Within HSE, Ag<sub>2</sub>SrSiSe<sub>4</sub> (space group I222, #23) is found to have a calculated least direct gap of 1.34 eV and a calculated band gap with spin-orbit coupling of 0.97 eV.